Simulation summary

crystal, space group, case, functional, average lattice thermal conductivity at 300 K from the Boltzmann transport equation with a machine-learned potential [W/mK], largest eigenvalue of the κl tensor at 300 K (MLIP + BTE) [W/mK], lowest principal lattice thermal conductivity (LTC) at 300 K from a phonon BTE calculation with a machine learning potential (MLP) [W/mK], anisotropy factor κ_lat(max)/κ_lat(min) at T = 300 K from the BTE with MLIP force constants, directionally averaged lattice thermal conductivity κL of the isotopically pure crystal at 300 K from the phonon BTE with an ML potential [W/mK], "phonon ⟨Γ/ω⟩ at 300 K (MLIP, BTE) [%]"
AlSc₂LaSrBaO₈, Pc, temperature: 300, "Boltzmann equation in PET-MAD, on a structure that the potential relaxed and DFT didn't", 2.14, 2.66, 1.81, 1.47, 2.14, 3.10
La3Th9Sb13Te3, R3, temperature: 300, "Boltzmann equation in PET-MAD, on a structure that the potential relaxed and DFT didn't", 1.30, 1.40, 1.25, 1.12, 1.30, 1.01